PET-OMat-S (machine-learned potential) run on In3Al2P3As2 (Cm) finished: volume per atom = 25.1 Å³ per atom
DFT (PBEsol) run on rutile VO2 (P42/mnm), (100) surface, 9.1 Å film (remark: doubtful) finished: DOS within ~0.2 eV of EF = 0.692 states/eV per atom
DFT (PBEsol) run on hexagonal diamond (C), (10-10) face, H-terminated 8.7 Å slab finished: E_surf with the bulk solid and H2 molecules as reference states = -0.646 J/m^2
HSEsol run on GeSi2 (P3m1), (11-20) face, H-terminated 3.9 Å slab finished: E_vac − E_CBM = 2.66 eV
DFT (PBEsol) run on Pb2OFCl (Cmme), (110) face, thickness t = 8.0 Å (remark: doubtful: it includes the strain energy of another functional's geometry) finished: surface energy per unit area = 0.40 J/m^2
PBEsol+D3(BJ) run on Cu2Al3 (P-3m1) finished: DOS within ~0.2 eV of EF = 0.286 states/eV per atom
BLYP run on MgSi (P-1), (010) face, thickness t = 17.3 Å (remark: doubtful: it includes the strain energy of another functional's geometry) finished: surface energy per unit area = 0.44 J/m^2
hybrid DFT (HSE06) run on Bi6Te6Se2S, nanosheet finished: calculated VBM–CBM gap = 1.46 eV
DFT (r2SCAN) run on ScTaO4 (C2/c), scandium-site titanium (Ti_Sc), substitution level 1/4 finished: cell spin magnetic moment = 1 Bohr magnetons, largest on-site spin moment = 0.726 Bohr magnetons
DFT (PBEsol) run on Sn3SiGe4 (P-43m) finished: formation energy per atom = 0.07 eV/atom
DFT (PBEsol) run on SiCO4 (C2221) finished: formation energy per atom = -1.90 eV/atom
WC run on HfWO4 (Cmmm) (remark: doubtful: it includes the strain energy of another functional's geometry) finished: formation energy per atom = -2.62 eV/atom
MS2 run on Cr2I2ClBr3, nanosheet finished: magnetic moment per atom = 0.75 Bohr magnetons per atom
DFT (PBEsol) run on Ba2TiSnO6 (Amm2), neutral barium monovacancy (V_Ba), 30-atom host supercell (remark: doubtful: the moment doesn't fit the electron count, so bands are partly filled on this k-mesh) finished: cell spin magnetic moment = 0.932 Bohr magnetons, largest on-site spin moment = 0.088 Bohr magnetons
DFT (PBEsol) run on TiSe (Pnma), (100) face, thickness t = 6.4 Å (remark: doubtful: the cells may differ in a second way, such as a distortion that only some of them made, so their differences needn't come from the stated change) finished: surface energy per unit area = 1.36 J/m^2
DFT (r2SCAN) run on Ca3Sr (Pm-3m), neutral Sr vacancy, 32-atom cell finished: DOS within ~0.4 eV of EF = 1.156 states/eV per atom